| Formula | Symmetry | Theory | ε_inf | ε_ionic | Refractive index n | Refractive index anisotropy (Δn) | Normal-incidence reflectance below the band gap | Electronic polarizability volume [Å³ per formula unit] | experiment |
|---|---|---|---|---|---|---|---|---|---|
| lithium iron hydroxyphosphate (LiFe(PO4)(OH)) | P-1, No. 2 | r2SCAN+U and HSE06 | 3.27 | 6.31 | 1.81 | 0.067 | 0.083 | 9.01 | refractive index = 1.807 (tavorite, at 589 nm, mean index, natural mineral, minor Mn) |
| La3AuSnS7 | P63 | r2SCAN meta-GGA | 7.06 | 9.62 | 2.66 | 0.039 | 0.205 | 46.0 | - |